DFT results

Formula & Case & Method & Remark & ¹⁷O NMR quadrupolar coupling parameter C_Q [MHz] \\
\hline
low-density amorphous structure of InGaZnO$_{4}$ at 5.53 grams per cubic centimetre & O atom (bonded to 1 In, 1 Ga and 2 Zn; 2.90 Å from the defect) at an O vacancy holding one H (charge -1; as H on metal; the missing O was bonded to 1 Ga and 3 Zn; nearest metals Zn at 2.0 Å, Ga at 2.2 Å, Zn at 2.5 Å, Zn at 2.5 Å and Zn at 2.7 Å) & HSE06 on r2SCAN geometries & such values missed their lab check; a learned potential made the glass; it may ionize in a larger cell; metals trap two of the electrons, and in HSE06 such forms are almost never as stable as charge +1 & -2.44 \\